Computed values

KZr<sub>2</sub>S<sub>2</sub> in P-3m1
functional: r2SCAN
remark: the magnetic order is undecided
net spin moment: 0.08 μB per atom

ThPt2Ge2 in I4/mmm
functional: r2SCAN+rVV10
net spin moment: 0.00 μB per atom

BaPt<sub>2</sub>As<sub>2</sub> in P4/nmm
functional: r2SCAN
net spin moment: 0.00 μB per atom

Ba3S4I2 in C2/c
functional: r2SCAN+rVV10
net spin moment: 0.00 μB per atom

LiMgFe<sub>4</sub>P<sub>4</sub> in Cmmm
functional: PBE
net spin moment: 0.00 μB per atom

SrAuN in C2/m
functional: r2SCAN+rVV10
net spin moment: 0.08 μB per atom

Pd<sub>2</sub>Pt<sub>3</sub>Ga in C2/m
functional: r2SCAN
net spin moment: 0.00 μB per atom

LaNiAs in P-6m2
functional: PBE
net spin moment: 0.00 μB per atom

ThAl<sub>2</sub>Si<sub>2</sub> in I4/mmm
functional: r2SCAN
net spin moment: 0.00 μB per atom

TlBePS<sub>4</sub> in I-4
functional: r2SCAN+rVV10
net spin moment: 0.00 μB per atom

Li<sub>3</sub>LaP<sub>2</sub> in P-3m1
functional: r2SCAN
net spin moment: 0.00 μB per atom

RaIr<sub>2</sub> in Fd-3m
functional: PBE
net spin moment: 0.00 μB per atom

DyNiPt<sub>3</sub>Al<sub>5</sub> in P3m1
functional: r2SCAN
remark: 4f moments left out
net spin moment: 0.00 μB per atom

Ni<sub>5</sub>S<sub>8</sub> in R-3m
functional: PBE
net spin moment: 0.00 μB per atom

Na<sub>2</sub>In<sub>2</sub>SnO<sub>6</sub> in C2/m
functional: r2SCAN+rVV10
net spin moment: 0.00 μB per atom

CaNi4Ge2 in P42/mnm
functional: r2SCAN
net spin moment: 0.00 μB per atom

tetragonal PbTiO<sub>3</sub> in P4mm
functional: rev-vdW-DF2
net spin moment: 0.00 μB per atom

MgI in P-3m1
functional: rev-vdW-DF2
net spin moment: 0.00 μB per atom

SnSi<sub>10</sub>N<sub>12</sub> in I-43m
functional: r2SCAN
net spin moment: 0.00 μB per atom

LiLuS<sub>2</sub> in R-3m
functional: r2SCAN
net spin moment: 0.00 μB per atom

Ga2Al2SeS5 in P2/m
functional: optB86b-vdW
net spin moment: 0.00 μB per atom

Na<sub>2</sub>BaAgH<sub>5</sub> in I4/mcm
functional: r2SCAN
net spin moment: 0.00 μB per atom

YAuSn in P6<sub>3</sub>mc
functional: r2SCAN+rVV10
net spin moment: 0.00 μB per atom

Li5O2(OH) in P21/m
functional: r2SCAN
net spin moment: 0.00 μB per atom